Calculated properties

We ran ωB97M-V/SMD//B3LYP-D4 on the second transition state in the aqueous cleavage of the Si-C bond of Si(OH)3-CH3 (a cluster model of a low-k organosilicate) by F⁻ (no further explicit waters, etchant at 1 mol/L, associative path; at this point: Si-C breaks and H transfer) and found that its Wiberg bond index of the Si–C bond to the leaving group is 0.17, its IAO-derived charge of the silicon center is 1.94 e and its leaving-carbon IAO charge is -1.04 e.
We ran ωB97M-V/SMD//B3LYP-D4 on the first transition state in the aqueous cleavage of the Si-C bond of Si(OH)3-CF3 (a cluster model of a low-k film, as made or after a plasma) by F⁻ (3 further explicit waters, etchant at 1 mol/L, associative path; at this point: Si-F forms) and found that its Wiberg bond index of the Si–C bond to the leaving group is 0.65, its IAO-derived charge of the silicon center is 1.75 e, its leaving-carbon IAO charge is 0.56 e and its Wiberg index of the developing Si···F bond is 0.18.
We ran ωB97M-V/SMD//B3LYP-D4 on the second transition state in the aqueous cleavage of the Si-C bond of SiF3-CH2CH2SiH3 (a cluster model of SiC or SiCO) by OH⁻ (3 further explicit waters, etchant at 1 mol/L, associative path; at this point: Si-O forms, Si-C breaks and H transfer) and found that its Wiberg bond index of the Si–C bond to the leaving group is 0.34, its IAO-derived charge of the silicon center is 1.93 e, its leaving-carbon IAO charge is -0.70 e and its Wiberg index of the developing Si···O bond is 0.41.
When the first transition state in the aqueous cleavage of the Si-C bond of SiF3-CH2CH2SiH3 (a cluster model of SiC or SiCO) by HF2⁻ (3 further explicit waters, etchant at 1 mol/L, associative path; at this point: Si-F forms) is calculated with ωB97M-V/SMD//B3LYP-D4, the Wiberg bond index of the Si–C bond to the leaving group is 0.80, the IAO-derived charge of the silicon center is 1.97 e, the leaving-carbon IAO charge is -0.74 e and the Wiberg index of the developing Si···F bond is 0.18.